* tetragonal Co4 Fe1 Mn3 (space group P4/mmm): GGA-PBEsol density of states within about 0.4 eV of the Fermi level 0.806 states/eV per atom, spin polarisation near the Fermi level 54.35 %, largest spin moment on one atom 2.801 μB
* tetragonal Ir2 V5 Zr1 (space group P-4m2): GGA-PBEsol density of states within about 0.4 eV of the Fermi level 0.842 states/eV per atom
* monoclinic ordered Hf3.5Ti0.5Mo3 (space group Pm): PET-MAD-S 1.6 (machine-learned potential) transverse speed of sound in a polycrystal 1.875 km/s, elastic Debye temperature 239.6 K
* cubic Cl6 Hg1 Mn1 Rb2 (100) surface (space group Fm-3m), film 7.2 angstroms in thickness: LDA (remark: not the ground state; doubtful: the run may have ended in a false, metastable or unconverged electronic or spin state) net magnetic moment 0.30 μB per atom
* tetragonal B1 Nb1 V1 (001) surface (space group I4/mmm), film 6.5 angstroms in thickness: HSE (remark: doubtful: it includes the strain energy of another functional's geometry) surface energy 3.15 J/m²
* monoclinic Co1 Ni5 (space group P2/m): SOGGA density of states within about 0.4 eV of the Fermi level 1.380 states/eV per atom, spin polarisation near the Fermi level -70.60 %, largest spin moment on one atom 1.753 μB
* HfTaS2Se2 (space group C2/m), P substituting for S, 1 in 12: r²SCAN+SOC density of states within about 0.4 eV of the Fermi level 0.346 states/eV per atom
* orthorhombic Ca1 La3 Te4 (space group Cmmm), neutral vacancy on the Ca sublattice (V_{Ca}), pure-element reservoirs, 32-atom supercell: r²SCAN+SOC (remark: doubtful: it includes the strain energy of another functional's geometry) formation energy 1.46 eV
* rhombohedral Ni1 Ru1 Si2 Ta2 (11-20) surface (space group R3m), film 10.2 angstroms in thickness: HSE electron affinity 4.24 eV
* Li2La4AgAuO4Se4 (space group I-42m): r²SCAN formation energy -2.47 eV per atom
* orthorhombic Ge3 Ni2 Zr2 (space group Cmcm): LDA density of states within about 0.4 eV of the Fermi level 0.495 states/eV per atom
* NiGe4 (space group P4/nbm): WC (remark: doubtful) density of states within about 0.2 eV of the Fermi level 0.354 states/eV per atom